monoclinic PdMnO4 (C2/m, no. 12) by mBJ => calculated energy gap 1.98 eV